First-principles data

| crystal | space group | case | theory | remark | result |
|---|---|---|---|---|---|
| Hf2ZrS3Se3 | R3 | Mo substituting for Zr, 1 in 4 | rVV10 | - | net spin magnetic moment per cell 2.003 Bohr magnetons; max. atomic spin moment m_s 1.479 Bohr magnetons |
| Zn8S3Se3Te2 | P3m1 | neutral missing Zn atom (v_Zn) (site 4 of 8), supercell size: 48 atoms | PBEsol | doubtful | net spin magnetic moment per cell 0.464 Bohr magnetons; max. atomic spin moment m_s 0.030 Bohr magnetons |
| rhombohedral La2MnNiO6 | R-3 | Co-for-Ni substitution (Co_Ni), substitution level 1/4 | r2SCAN | - | net spin magnetic moment per cell 21 Bohr magnetons; max. atomic spin moment m_s 2.771 Bohr magnetons |
| α-elemental iron | - | substitutional Ag (Ag_Fe), substitution level 1/32 | PBEsol | doubtful | net spin magnetic moment per cell 66.22 Bohr magnetons |